{"formula": "cubic perovskite PbTiO₃", "xc": "DFT (PBE)", "incompressibility [GPa]": 181, "lab value": "PbTiO3 (tetragonal perovskite, P4mm): bulk modulus 85.7 GPa (X-ray diffraction)"}
{"formula": "scandium vanadium arsenide ScVAs₂", "sg": "R3̄m", "xc": "r2SCAN meta-GGA", "remark": "doubtful: it includes the strain energy of another functional's geometry", "E_form [eV atom⁻¹]": -1.0}
{"formula": "niobium chromium silicide NbCrSi", "sg": "P3m1", "xc": "DFT (PBEsol)", "volumetric mass density [g cm⁻³]": 6.539, "mean nearest-neighbor separation [Å]": 2.468, "lattice parameter a [Å]": 3.010, "unit-cell edge length c [Å]": 5.600, "average of the 6 shortest interatomic distances from the Si site [Å]": 2.558, "lab value": "NbCrSi (Fe2P type, P-62m): density 6.6 g/cm³ (direct density measurement)"}
{"formula": "lead manganese telluride PbMnTe₂", "sg": "C2/m", "xc": "DFT (PBE)", "total magnetic moment per atom [μB/atom]": 0.0}
{"formula": "Li₂BiSbTe₄", "sg": "Pmma", "xc": "DFT-LDA", "average volume per atom [A^3/atom]": 28}
{"formula": "barium zirconium tin oxide Ba₄Zr₃SnO₁₂", "sg": "P4/mmm", "case": "+2% biaxial strain in the (001) plane", "xc": "rigid-ion Morse (force field)", "strain energy [meV/atom]": 13.21, "half-trace of the in-plane stress tensor (compression negative) [GPa]": 6.894}
{"formula": "Ta2Nb2MoC5", "sg": "Imm2", "xc": "DFT (PBE)", "average volume per atom [A^3/atom]": 11}
{"formula": "GeBi₂Te₄", "case": "sheet", "xc": "DFT (PBEsol)", "calculated band gap Eg [eV]": 0.4}
{"formula": "intermetallic RhCo", "sg": "P3m1", "case": "-1.2% biaxial strain in the (0001) plane", "xc": "rSCAN", "total magnetic moment per atom [μB/atom]": 1.2}
{"formula": "lithium iron fluoride LiFeF₃", "sg": "Cmc2₁", "xc": "AM05", "total magnetic moment per atom [μB/atom]": 0.0}
{"formula": "In4AlP5", "sg": "Imm2", "xc": "DFT (PBE)", "direction-averaged hole mass mh (harmonic mean) [m_0]": 0.172}
{"formula": "indium gallium aluminum antimonide InGa₄AlSb₆", "sg": "Cm", "xc": "DFT-LDA", "average volume per atom [A^3/atom]": 29}
{"formula": "zinc gallium selenide ZnGa₂Se₄", "sg": "I4̄", "case": "on the lattice of CdGa2Se4", "xc": "r2SCAN meta-GGA", "me* [m_0]": 0.16}
{"formula": "Pb₄ZnS₂Te₃", "sg": "Cm", "xc": "DFT (PBE)", "direction-averaged hole mass mh (harmonic mean) [m_0]": 0.855}
{"formula": "ordered Sn₀.₅Si₀.₅O₂", "sg": "Cmmm", "xc": "HSE06@PBE", "calculated band gap Eg [eV]": 4.1}
{"formula": "BAl₂As₃", "sg": "P3m1", "xc": "PBE0@PBE", "calculated band gap Eg [eV]": 1.8}